According to r2SCAN+rVV10, SnSi3S6 in R3 (remark: doubtful: the cell and its end members may not have kept one structure) has an enthalpy of mixing ΔH_mix from the R-3 end members Si2S3 and Sn2S3 of -70.69 meV/atom.